Computed values

Compound  Symmetry  Case  Theory  Remark  Formation energy [eV]
Ba3Rh2BiO9  P-3m1  neutral Vac_Ba (site 2 of 2), 30-atom supercell, elemental reference states  MACE-MPA-0 (machine-learned potential)  -  6.93
CdHgSeTe  P3m1  neutral Hg_Te (next to 1 Cd and 3 Hg), 32-atom supercell, elemental reference states  r2SCAN meta-GGA  -  1.55
V6IrAu  Pm-3  neutral Au_V, 32-atom supercell, elemental reference states  r2SCAN+SOC  -  0.98
In5Ga2PSb6  Cm  neutral Vac_Ga (site 1 of 2), 42-atom supercell, elemental reference states  PBEsol+D3  doubtful: it includes the strain energy of another functional's geometry  2.47
Al6PAs3Sb2  Pm  neutral Vac_Sb (site 2 of 2), 24-atom supercell, elemental reference states  DFT-LDA  doubtful: it includes the strain energy of another functional's geometry  3.22
BaSbGaS4  P21/m  neutral S vacancy (site 3 of 3), 28-atom cell, from the pure elements  N12  doubtful: it includes the strain energy of another functional's geometry  1.52
Mg6ZnGa  C2/m  neutral Ga_Zn, 32-atom supercell, elemental reference states  r2SCAN meta-GGA  -  -0.03
Y5Bi4Se  I4/m  neutral Vac_Y (next to 4 Bi and 2 Se), 30-atom supercell, elemental reference states  DFT (PBEsol)  -  2.63